formula	symmetry	case	method	remark	result
free-standing (001) slab of monoclinic (P21/c) HfO₂ with 6 cation layers	-	2×1 cell, bare, doped with 2 Sc for Hf and 1 O vacancy per 53 Å² cell, dopants in the outermost cation layer	r2SCAN+rVV10	this method missed its lab check	segregation energy from the film's middle (negative if favorable) -0.977 eV per Sc
perovskite cell of 8 SrTiO₃ units with co-substitution of 6 Sr by Ca and 6 Ti by Zr	-	one quasi-random cell, stress-free	LDA	not checked against measurements; the perovskite cell's tilts and polarity may come from its cation order	energy relative to 0.25 perovskite SrTiO3 + 0.75 perovskite CaZrO3 109.9 meV per formula unit
rearranged form of bare β-Ga2O3(010), then modified (O replaced by 2 Cl: 0.7 per nm²)	-	recoil ejection of Cl from the surface, kick along the outward normal to the Cl atom, which has 2 Cl-Ga bonds to the surface and is outermost, 1.37 nm² cell at 0 K	r2SCAN+rVV10 on r2SCAN geometries	not checked against measurements	frozen-atom removal energy (to take neutral Cl far away with every atom frozen) 4.75 eV
the aqueous cleavage of the Si-N bond of SiCl(OH)2-NHSiH3 (a cluster model of nitride with leftover Cl) by OH⁻ with N(CH3)4⁺	-	3 further explicit waters, etchant at 1 mol/L, its parts already together, associative path	LC-ωPBE-D3(BJ)/SMD//B3LYP-D4	this method missed its lab check	Gibbs energy of the product complex relative to the separated reactants (25 °C) -51.5 kJ/mol
orthorhombic antipolar ZrO₂ (space group No. 61, Pbca) containing lanthanum on 6.25% and tungsten on 3.12% of its cation sites	-	stress-free, one quasi-random Zr29La2WO64 cell	LDA	not checked against measurements	shortest edge of the pseudocubic cell 5.025 Å; middle edge of the pseudocubic cell 5.064 Å; longest edge of the pseudocubic cell 5.230 Å
CH₃CH(CH₃)CH₃_ads → CH₃CH(CH₂)CH₃_ads + H_ads on aluminum-terminated NiAl(100)	-	-	rev-vdW-DF2	this method missed its lab check	activation barrier from the adsorbed reactant 1.01 eV; energy of the transition state relative to the gas-phase reactant 0.63 eV
cubic intermetallic PtAl₂	Fm3̄m	Nb impurity, rich limits set by the pure elements or spontaneous vacancies, ignoring other compounds	PBEsol on r2SCAN geometries	the same calculation in r2SCAN missed its lab check	equilibrium activation energy of diffusion by Al vacancies, from its most stable site (Pt-rich) 2.27 eV; equilibrium activation energy of diffusion by Al vacancies, from its most stable site (Al-rich) 3.57 eV
initially bare Si(111), with adatoms and rest atoms (2×2), after adsorbing 5.9 HF per nm²	-	removal of one surface atom as SiF4(g), 1.53 nm² cell	HSE06//r2SCAN+rVV10	not checked against measurements; a rebuilt layer, which a real surface needn't reach; an upper bound	removal energy (at the easiest site found, with any ligands taken from the surface) 6.80 eV
bare (1̄11)-oriented monoclinic ZrO₂ surface	-	one impact of a neutral 25 eV Ar atom, incident along the normal, on a line that passes 0.79 Å from O 1.2 Å below the top and 1.61 Å from Zr 1.2 Å below the top, slab at 0 K, at the moment of the greatest force on the projectile	PBEsol on r2SCAN geometries	not checked against measurements; one trajectory, not a mean	potential energy (relative to the slab at rest and the projectile far away) 11.10 eV
reaction of SiH₂(OH)-SiH₃ with H₂O₂/NH₃ in water (Si-Si bond oxidation, silicon cluster model)	-	3 further explicit waters, etchant at 1 mol/L, its parts already together, multistep oxidation	ωB97M-V/SMD//B3LYP-D4	this method missed its lab check	Gibbs energy of the reactant complex relative to the separated reactants (25 °C) 20.6 kJ/mol; Gibbs energy of the first transition state relative to the separated reactants (Si-O forms and H transfer, 25 °C) 37.5 kJ/mol; Gibbs energy of the intermediate relative to the separated reactants (adduct, 25 °C) 32.2 kJ/mol; Gibbs energy of the second transition state relative to the separated reactants (Si-O forms, Si-Si breaks, O-O breaks and H transfer, 25 °C) 51.1 kJ/mol; Gibbs energy of the product complex relative to the separated reactants (25 °C) -518.2 kJ/mol
tetragonal intermetallic NbAl₃	I4/mmm	Sc impurity, rich limits set by the pure elements or spontaneous vacancies, ignoring other compounds	RPBE on r2SCAN geometries	the same calculation in r2SCAN missed its lab check	equilibrium activation energy of diffusion by Al vacancies, from its most stable site (Nb-rich) 2.63 eV; equilibrium activation energy of diffusion by Al vacancies, from its most stable site (Al-rich) 4.93 eV
the reaction cyclo[CCH2CH2CHCCH2CHCH]* → cyclo[CCH2CHCHCCH2CHCH]* + H* on Rh(100)	-	-	harmonic transition-state theory on rev-vdW-DF2	this method missed its lab check on barriers	log10 of the forward rate constant in s⁻¹ (200 °C) 10.1; log10 of the forward rate constant in s⁻¹ (300 °C) 10.6; log10 of the forward rate constant in s⁻¹ (400 °C) 10.9; log10 of the backward rate constant in s⁻¹ (300 °C, per site at unit coverages) 7.5
ZnEt2 adsorbed on clean InAs(110)	-	coverage 0.64 per nm², intact	rev-vdW-DF2//r2SCAN+rVV10	the same calculation in r2SCAN+rVV10 missed its lab check	adsorption energy (negative if bound) -0.68 eV
metal–ferroelectric–metal stack (P4mm PbZr₀.₅Ti₀.₅O₃ (001) film, TiN (001) electrodes, short-circuited)	-	16 cation planes thick, ending in (Zr,Ti)O2 below and PbO above, ordered alloy, rock-salt TiN strained to fit the film, abrupt single-domain model, polarized toward the top interface	r2SCAN+rVV10	not checked against measurements; the electrode is strained by up to 5.5%; sensitive to spin	out-of-plane electric field in the film (negative if it opposes the polarization) 0.2 MV/cm
rhombohedral GeTe	-	Alᵢ defect	DD-RSH-CAM	a charge may not be stable; a lower state may be missing; this method missed its lab check	highest stable charge 3 e
wurtzite-structure ZnO with 4.17% cation-site occupancy by silicon and 4.17% charge-compensating metal-site vacancies	-	stress-free, one quasi-random Zn44Si2O48 cell, lowest unconstrained path found for polarization reversal in 48 formula units	HSE06 on r2SCAN+rVV10 geometries	not checked against measurements	switching barrier 29.5 meV per formula unit
reaction Ru(EtCp)(dmpd)* → Ru(dmpd)* + (EtCp)* on Ru(10-15) precovered with 1.2 dmpd per nm²	-	1.69 nm² cell, dmpd: 2,4-dimethylpentadienyl	harmonic transition-state theory on optB88-vdW//rev-vdW-DF2	the same calculation in rev-vdW-DF2 missed its lab check on clean surfaces' barriers; the barrier may be far too high, as the path may not begin at the reactant's lowest pose; may be too fast, as any rise to the separated fragments isn't counted	log10 of the forward rate constant in s⁻¹ (200 °C) 7.4; log10 of the forward rate constant in s⁻¹ (300 °C) 8.4; log10 of the forward rate constant in s⁻¹ (400 °C) 9.1; log10 of the reaction probability per collision from the gas (300 °C, if the layer doesn't block it) 0.0
gas-phase protolysis Pt(MeCp)(CH3)I2 + HI → Pt(MeCp)I3 + CH4	-	-	transition-state theory with Eckart tunneling on ωB97M-V//ωB97X-D3(BJ)	this method missed its lab check on rates	log10 of the rate constant in cm³ molecule⁻¹ s⁻¹ (100 °C, high-pressure limit) -33.4; log10 of the rate constant in cm³ molecule⁻¹ s⁻¹ (200 °C, high-pressure limit) -29.3; log10 of the rate constant in cm³ molecule⁻¹ s⁻¹ (300 °C, high-pressure limit) -26.6; log10 of the rate constant in cm³ molecule⁻¹ s⁻¹ (400 °C, high-pressure limit) -24.7
α-quartz SiO₂	P3₂21	Al(Si)–Sn(Si) center, charge +1, spin 1, about C1 symmetry, nucleus: Si with 4 O at 1.59 to 1.68 Å, 4.39 Å from the atom with the most spin	HSE06	HSE06, which gave the structure, may spread the hole too far; the isotropic part lacks core polarization	isotropic ²⁹Si hyperfine coupling a 14.1 MHz; axial ²⁹Si hyperfine coupling b (A∥ = a + 2b) -0.37 MHz
free-standing Hf₀.₅Zr₀.₅O₂ slab (parent phase: polar orthorhombic Pca21, orientation: (010), cation layers: 2)	-	polar axis c, Hf and Zr in alternate planes, in-plane lattice relaxed, with areas as cut, bare	r2SCAN+rVV10	not checked against measurements; the film left that phase as it relaxed, and what it became depends on the search	excess energy per surface area (mean of both faces, relative to the crystal) 1.019 J/m²; energy relative to the bulk monoclinic (P21/c) phase 883.2 meV per cation
O_i near the a-HfO₂/a-InGa₃Zn₂O₈ interface	-	0.1 Å into the amorphous HfO2 from interface 2, bonded to 1 Hf + 2 O at charge +2, bonded to 2 Hf + 1 In at charge -2	HSE06	one site in one model; the glass itself may hold the carrier; this method missed its lab check	transition level above valence band of amorphous HfO2 (+1/0) 0.61 eV; transition level below conduction band of amorphous HfO2 (+1/0) 4.94 eV
polar orthorhombic (Pca21) Hf₀.₅Zr₀.₅O₂ with Er on 6.25% of the cation sites and compensating vacancies on 1.56% of the O sites	-	(001) film at -2% biaxial strain, one quasi-random Hf15Zr15Er2O63 cell, uniform polarization reversal with the polar and spacer layers swapping roles	r2SCAN+rVV10	-	mean travel of the anions relative to the cations 0.562 Å; effective charge of an anion over its travel -2.04 e
pristine (0001) facet of β-phase Si₃N₄	-	N atom (in C2H8NSi; bonded to 2 C and Si, and to Si of the surface) of reacted SiH3(NMe2) (split into C2H8NSi (on N and Si) and H (on Si)), coverage 0.67 per nm²	PBEsol ΔSCF on r2SCAN+rVV10 geometries	not checked against measurements; the surface is metastable, as it has a lower form; other products may be lower	core-level N 1s binding-energy shift (relative to N bonded to 2 C and Si in gaseous SiH3(NMe2)) 1.79 eV
orthorhombic antipolar Hf₀.₅Zr₀.₅O₂ (space group No. 61, Pbca) containing scandium on 3.12% and phosphorus on 3.12% of its cation sites	-	stress-free, one quasi-random Hf15Zr15ScPO64 cell	r2SCAN+rVV10	-	effective coordination number of Sc 6.8; mean bond length of Sc 2.162 Å; effective coordination number of Hf 6.7; mean bond length of Hf 2.130 Å; effective coordination number of Zr 6.6; mean bond length of Zr 2.141 Å